Simulation summary

| compound | symmetry | case | method | remark | result |
|---|---|---|---|---|---|
| Ba3LaAg4 intermetallic | P4/mmm | (110) surface plane, 5.6 Å thick | HSE06 | - | DOS near EF (about ±0.2 eV) 0.690 states/eV per atom |
| Sc6P2S3O | P-1 | point defect Sb_P, 1 out of 6 | r²SCAN | doubtful: the average over energy may be far from the value at the Fermi level itself, and can even change the other way | DOS near EF (about ±0.4 eV) 0.397 states/eV per atom |
| stannite-type Cu2ZnGeSe4 | - | point defect Mn_Ge, 1 out of 4 | rev-vdW-DF2 | doubtful: the moment doesn't fit the electron count, so bands are partly filled on this k-mesh | total magnetic moment per cell 3.16 μ_B; maximum site-projected spin moment 3.676 μ_B |
| zirconium germanide (Zr2Ge) | - | (101) slab, roughly 10 angstroms thick | r²SCAN | - | computed bandgap 0.00 eV |